Simulation summary

Compound  Symmetry  System  Method  Remark  Result
m-HfO₂  -  Si replacing Hf, net spin 1 μB at charge +1 and 0 μB at charge 0  r2SCAN  such energies were too low in their lab check  vertical luminescence energy for conduction-band electron capture, initial defect charge +1 3.20 eV
4H-CSi  -  Pt replacing Si, on the hexagonal site of Si, net spin 1 μB at charge +1 and 2 μB at charge 0  HISS  the spin is unsure; such values missed their lab check  vertical luminescence energy for conduction-band electron capture, initial defect charge +1 2.02 eV; vertical photoionization energy for electron emission from charge state 0 2.66 eV; vertical PL energy, valence band hole captured by the defect at q = 0 1.02 eV; vertical photoionisation energy for hole release from charge state +1 1.66 eV
β-N₄Si₃  -  Ta replacing Si, net spin 1 μB at charge 0 and 0 μB at charge -1  DD-r2SCAN  the spin is unsure; a lower electronic state was found; such values missed their lab check  vertical luminescence energy for conduction-band electron capture, initial defect charge 0 0.94 eV; vertical photoionization energy for electron emission from charge state -1 3.25 eV; vertical PL energy, valence band hole captured by the defect at q = -1 3.71 eV; vertical photoionisation energy for hole release from charge state 0 6.01 eV
Si  -  N interstitial defect, net spin 1 μB at charge 0 and 0 μB at charge -1, in a metastable form at charge 0  DD-r2SCAN  such values missed their lab check  vertical luminescence energy for conduction-band electron capture, initial defect charge 0 0.66 eV; vertical photoionization energy for electron emission from charge state -1 0.92 eV; vertical PL energy, valence band hole captured by the defect at q = -1 0.23 eV; vertical photoionisation energy for hole release from charge state 0 0.48 eV
alpha-quartz O₂Si  #154  P replacing O, net spin 1 μB at charge +2 and 2 μB at charge +1, in a metastable form at charge +1  r2SCAN  it has rearranged away from the named sites; a lower electronic state was found; such energies were too low in their lab check  vertical luminescence energy for conduction-band electron capture, initial defect charge +2 2.10 eV; vertical photoionisation energy for hole release from charge state +2 4.51 eV